r2SCAN+rVV10 predicts that triclinic CsH$_{6}$I$_{3}$ (P-1) has a nearest-neighbour H–H distance of 0.75 angstrom, a shortest H–I distance of 1.73 angstrom and a shortest Cs–H distance of 3.31 angstrom.